| formula | space group | theory | average partial charge on thallium by Bader partitioning [e] | average partial charge on calcium by Bader partitioning [e] | average partial charge on bromine by Bader partitioning [e] | average partial charge on chlorine by Bader partitioning [e] |
|---|---|---|---|---|---|---|
| TlCaBrCl2 | Cmcm | r2SCAN+rVV10 | 0.74 | 1.58 | -0.73 | -0.79 |